GeTi3 (space group No. 63)
functional: HSE12s
volume: 15.8 A^3/atom

BiLi6O8Ta (space group No. 42)
functional: MACE-MPA-0 (machine-learned potential)
volume: 10.3 A^3/atom

CrIr2 (space group No. 63)
functional: DFT-r2SCAN
volume: 13.3 A^3/atom

Rh4Ni (space group I4/m)
functional: PET-OMat-S (machine-learned potential)
volume: 13.5 A^3/atom

Au2Si2Th (space group No. 139)
functional: DFT (LDA)
volume: 18.4 A^3/atom

Rh2Si (space group No. 62)
functional: DFT-r2SCAN
volume: 13.1 A^3/atom

Hf3Ir2PdZnIn2 (space group Amm2)
functional: DFT-PBEsol
volume: 17.6 A^3/atom

Ag3Fr4NaS4 (space group No. 12)
functional: DFT-r2SCAN
volume: 35.7 A^3/atom

LaMgSn (space group No. 129)
functional: MACE-MPA-0 (machine-learned potential)
volume: 28.4 A^3/atom

In2Sb4Se4Te5 (space group Cm)
functional: rVV10
volume: 31.1 A^3/atom

BGa2Ti2Y2 (space group No. 12)
functional: DFT-r2SCAN
volume: 20.1 A^3/atom

Y2Ru4BCP2 (space group C2/m)
functional: DFT-PBEsol
volume: 14.5 A^3/atom

Ge4NiPt3Sr2 (space group No. 115)
functional: DFT-HSE06
volume: 19.2 A^3/atom

B4RuU (space group No. 65)
functional: DFT-PBEsol
volume: 9.8 A^3/atom

La2NiPtZn4 (space group No. 38)
functional: r2SCAN+rVV10
volume: 19.1 A^3/atom

B2 AlY
functional: DFT-r2SCAN
volume: 23.4 A^3/atom